## intermetallic ThPb in Pm3̄m
HSE06 results
remark: doubtful
mean Fermi velocity: 3.750 10⁵ m/s

## HfAuCuIn in F-43m
PBEsol+SOC results
remark: doubtful
mean Fermi velocity: 6.797 10⁵ m/s

## tungsten carbide WC in P6₃/mmc
BLYP results
remark: doubtful
mean Fermi velocity: 3.350 10⁵ m/s

## Heusler GaFe₂Ti, -0.75% (001) biaxial strain
PBEsol results
mean Fermi velocity: 1.994 10⁵ m/s
spin polarisation near the Fermi level: -79.55 %
largest spin moment on one atom: 0.578 μB
energy relative to the unstrained cell: 1.548 meV/atom
mean in-plane stress, positive in tension: -2.519 GPa